DFT-PBE gives the CaZn₂Sb₂(11-20) surface (P-3m1, No. 164) (4.4 Å film) an E_vac − E_CBM of 3.3 eV. rev-vdW-DF2 predicts that a neutral F interstitial defect (Fᵢ) in WZrSb₂Cl₂ (P-6m2, No. 187) (24-atom cell, from the pure elements) has a formation enthalpy of -2.6 eV. DFT-PBE gives a sheet of TaS2 (under +4% of biaxial strain in its plane) a theoretical HOMO-LUMO gap of 0.000 eV. PET-MAD-S 1.6 (machine-learned potential) predicts that Si₅C₃ (Cm, No. 8) has a ΔEf of 0.4 eV/atom. DFT-r2SCAN gives TiMo₂Co₂Si₃ (Cmcm, No. 63) a volume of 13 A^3/atom. DFT-PBEsol predicts that the rosiaite-type strontium metaantimonate(10-11) surface (10.5 Å film) has a VBM depth below vacuum of 6.9 eV. r2SCAN+rVV10 predicts that the (10-10) surface of 1T-NiTe2 (P-3m1) (6.7 Å film) (remark: doubtful) has a N(E) within ~0.2 eV of EF of 0.402 states/eV per atom. HSEsol predicts that a neutral Zn vacancy defect (v_Zn) (site 2 of 3) in Mg₃Zn₃Se₅O (R3, No. 146) (24-atom cell) (remark: doubtful: the moment doesn't fit the electron count, so bands are partly filled on this k-mesh) has a theoretical max. energy gap near EF of 2.119 eV, a theoretical HOMO-LUMO gap of 0.000 eV, a total spin magnetic moment of the cell of 0.750 Bohr magnetons and a highest spin moment of any atom of 0.108 Bohr magnetons. DFT-PBEsol predicts that the rh-indium sesquioxide(0001) surface (7.4 Å film) (remark: doubtful: it includes the strain energy of another functional's geometry) has an E_surf of 1.0 J/m^2. DFT-PBEsol predicts that the (100) surface of Zr2N (P42/mnm) (13.4 Å film) has an avg. NN distance rNN of 2.228 Å, a separation of the film's two opposite outermost atomic planes of 12.40 Å and a shortest nearest-neighbor distance of 2.127 Å. HSEsol gives a 2D sheet of Pt₂S₃Te (remark: doubtful) an E_vac − E_CBM of 4.8 eV. DFT-r2SCAN gives a neutral Ge vacancy defect (v_Ge) in SiGe (R-3m, No. 166) (64-atom cell) (remark: doubtful) a total spin magnetic moment of the cell of 0.500 Bohr magnetons and a highest spin moment of any atom of 0.116 Bohr magnetons. DFT-PBEsol gives NaLiTa₂O₆ (R3, No. 146) a ΔEf of -2.7 eV/atom. r2SCAN+rVV10 gives Ta2Se5 (Pmmn) a conduction-band effective mass of 0.55 m₀. r2SCAN+rVV10 predicts that a neutral Li-on-Zr antisite defect (Li_Zr) in Li₂ZrRh₄Bi (R-3m, No. 166) (32-atom cell, from the pure elements) (remark: doubtful: it includes the strain energy of another functional's geometry) has a formation enthalpy of 3.1 eV. DFT-PBEsol predicts that Cd2SiGeO6 (R-3) has a volume of 10 A^3/atom.